Calculated properties

compound & space group & case & functional & result \\
\hline
Ce6IrO12 & R-3 & - & SevenNet-l3i5 (machine-learned potential) & V/N 15 Å³ per atom \\
PdGe$_{2}$ & Cmce, no. 64 & uniaxial strain ∥ [001]: +4.5% & DFT-r2SCAN & maximum first-shell bond length around germanium 2.701 Å; mean lateral strain ε$_{lat}$ -1.432 % \\
Cd$_{8}$Al & I4/mmm, no. 139 & - & PET-OMat-S (machine-learned potential) & V/N 22 Å³ per atom \\
Sc$_{3}$TiSn$_{2}$N$_{2}$ & P3m1, no. 156 & - & SevenNet-l3i5 (machine-learned potential) & lowest zone-centre optic mode frequency (negative when imaginary) 60.95 cm-1 \\